First-principles data

With r2SCAN meta-GGA, we obtain for Au2 Cd1 S3 Se1 Si1 (Cm) an onset of strong absorption (10 per μm) of 2.660 eV, a reflectance at 589 nm of 27.07 %, a refractive index at 589 nm of 3.157, a refractive index at 193 nm of 2.092 and an extinction coefficient at 193 nm of 1.743.
Calculations on magnesium germanium phosphide (I-42d) with MS1 yield an onset of strong absorption (10 per μm) of 2.748 eV, a reflectance at 589 nm of 27.84 %, a refractive index at 589 nm of 3.234, an extinction coefficient at 589 nm of 0.000, a refractive index at 193 nm of 1.806 and an extinction coefficient at 193 nm of 2.408.
Calculations on titanium platinum oxide (TiPtO<sub>4</sub>) (C2/m) with HSE06+D3(BJ) yield an onset of strong absorption (10 per μm) of 3.742 eV, a reflectance at 589 nm of 19.36 %, a refractive index at 589 nm of 2.571, an extinction coefficient at 589 nm of 0.000, a refractive index at 193 nm of 2.899 and an extinction coefficient at 193 nm of 1.495.
With DFT (PBEsol), we obtain for F6 I1 Tl1 (R-3m) (on the lattice of CsIF6) an onset of strong absorption (10 per μm) of 3.783 eV, a reflectance at 589 nm of 8.673 %, a refractive index at 589 nm of 1.835, an extinction coefficient at 589 nm of 0.000, a refractive index at 193 nm of 1.996 and an extinction coefficient at 193 nm of 0.773.
With r2SCAN meta-GGA, we obtain for Au2 F4 O2 Ru1 (C2/m) (remark: doubtful: it relaxed to a cell whose proportions differ from the given one's by over 8%) an onset of strong absorption (10 per μm) of 0.998 eV, a reflectance at 589 nm of 59.60 %, a refractive index at 589 nm of 1.810, an extinction coefficient at 589 nm of 3.166, a refractive index at 193 nm of 1.548 and an extinction coefficient at 193 nm of 0.704.
With HSE06 hybrid DFT, we obtain for Ga2 Ge1 O5 (Cmcm) an onset of strong absorption (10 per μm) of 5.775 eV, a reflectance at 589 nm of 8.668 %, a refractive index at 589 nm of 1.835, an extinction coefficient at 589 nm of 0.000, a refractive index at 193 nm of 2.111 and an extinction coefficient at 193 nm of 0.233.
With B3LYP, we obtain for Ga4P3Bi (I-42m) an onset of strong absorption (10 per μm) of 2.554 eV, a reflectance at 589 nm of 33.79 %, a refractive index at 589 nm of 3.770, an extinction coefficient at 589 nm of 0.155, a refractive index at 193 nm of 1.653 and an extinction coefficient at 193 nm of 2.937.
With TPSSh, we obtain for α-tungsten trioxide (P4/ncc) (+0.75% uniaxial strain along [001]) an onset of strong absorption (10 per μm) of 2.663 eV, a refractive index at 589 nm of 2.836, a refractive index at 193 nm of 1.440 and an extinction coefficient at 193 nm of 1.722. Measurements on unstrained WO3 (P21/c) find a refractive index of 2.5 (single crystal, 298 K, mean of principal indices, modified Chaulnes method).
Calculations on O6 Sb2 Se1 (Ccce) with DFT (PBEsol) yield an onset of strong absorption (10 per μm) of 2.591 eV, a reflectance at 589 nm of 24.94 %, a refractive index at 589 nm of 2.995, an extinction coefficient at 589 nm of 0.013, a refractive index at 193 nm of 1.873 and an extinction coefficient at 193 nm of 1.851.
Calculations on CaPbMo2O8 (I-4) with r2SCAN50 yield an onset of strong absorption (10 per μm) of 6.884 eV, a reflectance at 589 nm of 10.55 %, a refractive index at 589 nm of 1.962, an extinction coefficient at 589 nm of 0.000, a refractive index at 193 nm of 2.422 and an extinction coefficient at 193 nm of 0.000.
With DFT (PBEsol), we obtain for Al4 Ba1 Ca1 Se4 Te4 (C222) an onset of strong absorption (10 per μm) of 2.840 eV, a reflectance at 589 nm of 26.39 %, a refractive index at 589 nm of 3.113, an extinction coefficient at 589 nm of 0.000, a refractive index at 193 nm of 1.492 and an extinction coefficient at 193 nm of 2.179.
Calculations on strontium molybdenum oxide (Sr<sub>3</sub>MoO<sub>6</sub>) (C2/m) (at 5 GPa) with HSE06 hybrid DFT yield an onset of strong absorption (10 per μm) of 4.355 eV, a reflectance at 589 nm of 12.50 %, a refractive index at 589 nm of 2.094, an extinction coefficient at 589 nm of 0.000, a refractive index at 193 nm of 1.497 and an extinction coefficient at 193 nm of 0.614.